Simulation summary

At the DFT (r2SCAN) level, Mo2NbO8V in Pmmm (at 12 GPa) (remark: doubtful) shows a unit-cell parameter a of 2.750 Å, a b of 6.721 Å, a unit cell dimension c of 6.788 Å, a ρ_calc of 6.138 g/cm3, a mean nearest-neighbour (NN) spacing of 1.934 Å and a shortest V nearest-neighbour distance of 1.920 Å.

At the GFN1-xTB (tight binding) level, rock salt lead(II) selenide shows a K_0 of 97 GPa. In experiments on it, the bulk modulus is 47.7 GPa (cubic, from single-crystal elastic constants).